First-principles data

compound, system, theory, remark, shortest lattice constant [Å], middle lattice constant [Å], longest lattice constant [Å], volume per formula unit [Å³], largest displacement from an ideal site [Å]
"Zn-substituted wurtzite CaO (1 Zn replacing Ca, 16 formula units)", "stress-free, space group Pm", r2SCAN+rVV10, not checked against measurements; the wurtzite cell's phonons weren't tested, 3.924, 3.930, 4.753, 31.72, 0.68
anatase TiO₂ supercell of 16 formula units with 1 Er and 1 Ta substituting for Ti, "lowest arrangement found, stress-free, space group P1", r2SCAN+rVV10, not checked against measurements, 3.804, 3.805, 9.707, 35.12, 0.23